r2SCAN+rVV10 gives the reaction O-[C3H9Si]* + Hf(NEtMe)4 → O-Hf(NEtMe)3* + [C3H9Si]NEtMe (Hf(NEtMe)4 = tetrakis(ethylmethylamido)hafnium) at a full inhibitor layer of (dimethylamino)trimethylsilane (bound by SiMe3(NMe2) + H* → SiC3H9* + C2H7N; 2.5 per nm²), less one molecule per cell, on amorphous HfO<sub>2</sub> surface with an OH density of 6.7 nm⁻² (slab cell with a surface area of 1.19 nm²) (remark: one patch of a glass that a learned potential made; other bonds change too) a Bader charge of the reacting O atom at the transition state of -1.43 e, a Bader charge of the reacting Si atom at the transition state of 2.95 e, a Bader charge of the reacting Hf atom at the transition state of 2.47 e and a Bader charge of the reacting N atom at the transition state of -1.38 e.